compound & symmetry & system & method & remark & result \\
\hline
polar dissociation of an isolated SiFClBr$_{2}$ molecule to SiClBr$_{2}$⁺ and F⁻ by electron impact & - & - & CCSD(T)//ωB97X-D3(BJ) & not checked against measurements & thermochemical onset at 0 K 10.83 eV \\
ZB indium monophosphide & - & tungsten at the indium position (W$_{In}$) & r²SCAN+rVV10 with HSE06 band edges & spin-orbit coupling matters here, and is left out; less sure for a partly filled d or f shell; a charge may not be stable & trap level E$_{t}$ − E$_{v}$ (+/2+) 0.03 eV; trap depth E$_{c}$ − E$_{t}$ (+/2+) 1.39 eV \\
pair of neutral Cr and Xe atoms in vacuum & - & lowest-energy state found, separate α and β spatial orbitals & scalar-relativistic r²SCAN & - & expectation value of the S² operator with the atoms 2.2 Å apart 12; expectation value of the S² operator with the atoms 2.4 Å apart 12; expectation value of the S² operator with the atoms 2.6 Å apart 12; expectation value of the S² operator with the atoms 2.8 Å apart 12; expectation value of the S² operator with the atoms 3 Å apart 12; expectation value of the S² operator with the atoms 3.25 Å apart 12 \\
freestanding (111)-oriented Hf$_{0.5}$Zr$_{0.5}$O$_{2}$ thin film 5 cation layers thick, cut from the ferroelectric orthorhombic Pca2_1 phase & - & polar c axis, alternating Hf and Zr planes, 1×2 supercell, 1 OH⁻ adsorbed on the positive surface and 1 H⁺ on the negative surface per 91 Å² cell & one-shot HSE06 on r²SCAN+rVV10 orbitals and geometries & not checked against measurements; sensitive to the arrangement of H; the k-mesh can miss a band edge & E$_{vac}$ − E$_{CBM}$(bulk) at the positive polar face 1.60 eV; bulk-based EA of the negatively polarized surface 2.31 eV \\
4H-SiC & P63mc & N on C's site next to interstitial F, 4H polytype, charge +1, spin 1/2, on the quasi-cubic site of C, about Cs symmetry, nucleus: C with 4 Si at 1.87 to 1.89 Å, 4.31 Å from the atom with the most spin & HSE06 & this charge is never the stable one & ¹³C isotropic hyperfine parameter a$_{iso}$ 3.96 MHz; dipolar ¹³C hyperfine coupling constant T (A∥ = a$_{iso}$ + 2T) 0.53 MHz; Voronoi spin population of the atom 0.004 electrons; site-projected net spin of s character (PAW sphere) 0.001 electrons; net p-electron spin within the atom's projector augmented-wave sphere 0.002 electrons \\
amorphous SiO$_{2}$ with 4.1 OH/nm² & - & band of the rock of CH3 bonded to Si (mixed with the antisymmetric Si-C stretch of CH3 bonded to Si; motion of the slab's own bonds; the 3rd highest in wavenumber of 3 such; 3 modes per cell) at the reacting site after the step O-H* + SiMe3Cl → O-SiMe3* + HCl, cell area 1.5 nm² & r²SCAN+rVV10 & such values missed their lab check in r2SCAN+rVV10; one small patch, and a learned potential made the glass; the product may have lower forms; less sure, as it couples to atoms that were held & lower end of the band's harmonic frequency range 658 cm⁻¹; upper end of the band's harmonic frequency range 692 cm⁻¹; harmonic vibrational wavenumber for light polarised along the surface normal 687 cm⁻¹; harmonic IR band position for light polarized parallel to the surface 668 cm⁻¹ \\
adsorbate-free hexagonal La$_{2}$O$_{3}$(0001) & - & C atom (in CH3O; bonded to 3 H and O, and to La of the surface) of reacted MeOH (split into CH3O (on La) and H (on La and O)), at a coverage of 0.83/nm² & r²SCAN on r²SCAN+rVV10 geometries & other products may be lower & ground-state partial charge on C from Bader analysis 0.58 e \\
bare monoclinic HfO2(-111) & - & ligand transfer O* + MoF6 → O-MoF5* + F*, which hands F to a top Hf atom (originally bonded to 6 O), 1.31 nm² cell & r²SCAN+rVV10 & - & F-Hf separation at the saddle point (bond formed in the reaction) 2.01 Å; Mo-O separation at the saddle point (bond formed in the reaction) 1.75 Å; r(Mo-F) at the TS, bond broken 2.55 Å; lower bound on the imaginary-mode wavenumber of the transition state 76 cm⁻¹ \\
the gas-phase dissociative ionization e⁻ + GeCl2(NH2)2 → GeCl2(NH2)⁺ + NH2 + 2 e⁻ & - & - & r²SCAN-D4//ωB97X-D3(BJ) & not checked against measurements & thermochemical onset at 0 K 11.14 eV \\
decomposition of surface-bound CH$_{2}$CHC(C)O to surface-bound CHCHC(C)O and hydrogen adatom on Ru(10$\bar{1}$5) & - & - & rev-vdW-DF2 & not checked against measurements & ΔE$_{rxn}$ (species adsorbed separately) 0.07 eV \\
H-terminated Si(001)-(2×1) & - & reaction SnH4(g) + H* → SnH3* + H2(g) (exchange with a surface group; the molecule's Sn atom gives one of its own H atoms to the leaving group, and takes the surface's) at a surface Si atom, 2.36 nm² surface cell & r²SCAN+rVV10 & not checked against measurements & E$_{a}$ (relative to the adsorbed state) 2.04 eV; apparent barrier referenced to separated reactants 1.81 eV; E$_{b}$,rev referenced to the adsorbed products 2.31 eV; energetic span of the reaction path, desorption included (largest rise from any state to a later one) 2.04 eV \\
adsorbed COS on bare Ir(111) & - & coverage 0.98 × 10¹⁴ cm⁻², molecular state & r²SCAN+rVV10 & at best metastable, as a reacted form is lower in r2SCAN+rVV10 & total Bader charge summed over the adsorbate atoms, net of nuclear charge -0.33 e; Δφ upon adsorption -0.23 eV \\